r2SCAN meta-GGA predicts that YNi3Cu9 (C2/m) has a Bader partial charge averaged over Y sites of 1.79 e, a Bader partial charge averaged over Ni sites of -0.27 e and a Bader partial charge averaged over Cu sites of -0.11 e. r2SCAN meta-GGA predicts that orthorhombic Zr3CP (Cmcm, No. 63) has a Bader partial charge averaged over Zr sites of 1.38 e, a Bader partial charge averaged over C sites of -2.21 e and a Bader partial charge averaged over P sites of -1.94 e. r2SCAN meta-GGA predicts that tetragonal AlMoTiHf (P4mm, No. 99) has a Bader partial charge averaged over Hf sites of 0.99 e, a Bader partial charge averaged over Ti sites of 1.07 e, a Bader partial charge averaged over Mo sites of -1.30 e and a Bader partial charge averaged over Al sites of -0.75 e. r2SCAN+rVV10 predicts that monoclinic SnCeCsS4 (P21/m, No. 11) has a Bader partial charge averaged over Cs sites of 0.84 e, a Bader partial charge averaged over Ce sites of 1.92 e, a Bader partial charge averaged over Sn sites of 1.53 e and a Bader partial charge averaged over S sites of -1.07 e.